First-principles data

| crystal | functional | remark | decadic logarithm of the rate per molecule (s⁻¹) at T = 200 °C with 100 Pa of the co-reactant | decadic logarithm of the rate per molecule (s⁻¹) at T = 300 °C with 100 Pa of the co-reactant | decadic logarithm of the rate per molecule (s⁻¹) at T = 400 °C with 100 Pa of the co-reactant |
|---|---|---|---|---|---|
| gas-phase reaction RuCpEt(CO)2 + SiH4 → RuCpH(CO)2 + SiH3Et | transition-state theory on PBE0-D3(BJ)//ωB97M-V | not checked against measurements; oxidative addition wasn't searched | -30.0 | -24.3 | -20.3 |
| gas-phase reaction ReF6 + H2O → ReF5(OH) + HF | transition-state theory on ωB97M-V//PBE0-D3(BJ) | not checked against measurements; spin-orbit coupling is treated only roughly; the barrier from the reactants' complex may be much higher | -4.6 | -3.4 | -2.5 |